Computed values

Crystal & Space group & Case & Method & Lowest q = 0 optical phonon frequency ν$_{opt}$ (minus sign if imaginary) [cm⁻¹] \\
\hline
monoclinic CdSSe$_2$TeZn$_3$ & #8 & - & r2SCAN & 54.82 \\
ZrTe & P-6m2 & +0.75% uniaxial strain along [11-20] & r2SCAN & 197.2 \\
orthorhombic Hf$_4$ScTi & #38 & - & PBEsol & 88.17 \\
monoclinic OS$_3$Si$_2$ & #5 & +1% biaxial strain parallel to (010) & HSE12s & 101.2 \\